Simulation summary

Within r2SCAN, SrAg₂Bi₂ (P4/nmm) is found to have an E_f of -0.38 eV/atom.

Within r2SCAN, Lu3ScO6 (R-3) is found to have an E_f of -3.86 eV/atom.

Sr3Ni4In4 (I-43m) was studied in r2SCAN, where its E_f equals -0.33 eV/atom.

Within r2SCAN, Hf₂VAl₃ (R3̄m) is found to have an E_f of -0.49 eV/atom.

Within r2SCAN, Ag₂FeSiS₄ (Pmn2₁) is found to have an E_f of -0.49 eV/atom.

Within r2SCAN+rVV10, HfGeSe3 (Pnma) is found to have an E_f of -1.01 eV/atom.

ScInS₃ (R3c) was studied in r2SCAN, where its E_f equals -1.44 eV/atom.

YHf2B6 (P6/mmm) was studied in r2SCAN, where its E_f equals -0.95 eV/atom.